Q: What does HSE06 give for V_O + H near the interface of a-La₂O₃ on a-SiO₂ (distance from interface 1 into the amorphous La₂O₃: 1.8 Å) (remark: one site in one model; a metastable level; the passivant doesn't stay bonded at the defect; a nearby site is lower; a lower state of another sort isn't counted; includes a wider rearrangement of the stack; an unsure charge correction; this method missed its lab check)?
A: The (+2/+1) charge transition level above the VBM of amorphous La₂O₃ is 1.90 eV.

Task: estimate the r²SCAN on r²SCAN+rVV10 geometries result for intact adsorbed TaF5 on (101) surface of α-cristobalite SiO₂ bearing 2.4 trimethylsiloxy and 2.4 OH groups per square nanometer (at a coverage of 0.61/nm²) (remark: one of several forms of this termination).
Answer: vacuum-level shift upon adsorption (vs. the adsorbate-free surface) 0.38 eV

Q: What does r²SCAN-D4//ωB97X-D3(BJ) give for the gas-phase conversion of SiHI(CH₃)₂ to SiHI₂CH₃ via protonolysis by HI with release of CH₄?
A: The heat of reaction ΔH at 298 K is -78.5 kJ mol⁻¹.

Task: estimate the HSE06 on r²SCAN geometries result for a Ga atom (bonded to 4 O; 3.06 Å from the defect) at interstitial H (charge -1; as a hydroxyl; nearest metals Ga at 2.3 Å, Ga at 2.6 Å, In at 2.6 Å, In at 2.9 Å and Ga at 3.1 Å) in amorphous In-Ga oxide (In:Ga = 1:1) (remark: such values missed their lab check; a learned potential made the glass; metals trap two of the electrons, and in HSE06 such forms are almost never as stable as charge +1; includes a lasting rearrangement of the glass).
Answer: nuclear quadrupole coupling constant C_Q of ⁷¹Ga 18.8 MHz

Q: What does harmonic transition-state theory on optB88-vdW//rev-vdW-DF2 give for the surface reaction CCC_ads → C2_ads + C_ads at the Co/Si-terminated (110) surface of CoSi₂ (remark: the same calculation in rev-vdW-DF2 missed its lab check on barriers)?
A: The decadic logarithm of the forward rate coefficient in s⁻¹ at 200 °C is -5.8, the decadic logarithm of the forward rate coefficient in s⁻¹ at 300 °C is -2.5, the decadic logarithm of the forward rate coefficient in s⁻¹ at 400 °C is -0.2 and the base-10 logarithm of the per-site reverse rate constant in s⁻¹ at 300 °C and unit coverages is 1.9.

Task: estimate the DD-PBE0 on HSE06 geometries result for Si-site Bi (Bi_{Si}) in β-silicon nitride [P6₃/m, hexagonal] (charge -2, spin 1/2, about Cs symmetry, nucleus: N with 3 Si at 1.74 to 1.75 Å, 3.3 Å from the atom with the most spin, mean of 2 alike).
Answer: isotropic ¹⁴N hfcc 4.06 MHz, axial part b of the ¹⁴N hyperfine interaction (A∥ = a_iso + 2b) 0.72 MHz, e²Qq/h (¹⁴N) -2.40 MHz and spin-up minus spin-down electron count in the atom's Voronoi cell 0.025 electrons

Task: estimate the r²SCAN result for Hf interfacial diffusion along the coincidence boundary between Cu(111) and 3C-SiC(111) terminated by Si (13:9 heterointerface supercell, azimuthal angle 13.9°, misfit strain of -1.4% and -1.4% accommodated in SiC) (remark: this method missed its lab check; an idealized interface).
Answer: solute segregation energy from the preferred site in bulk copper (negative for binding) -0.94 eV

Task: estimate the transition-state theory on PBEsol result for a single Sb adatom on W(211) (remark: the same calculation in r2SCAN+rVV10 missed its lab check on barriers).
Answer: k_hop per path along the easiest direction (T = 25 °C) 200000 s⁻¹, k_hop per path along the easiest direction (T = 100 °C) 4.8e+06 s⁻¹, k_hop per path along the easiest direction (T = 250 °C) 1.8e+08 s⁻¹ and k_hop per path along the easiest direction (T = 400 °C) 1.4e+09 s⁻¹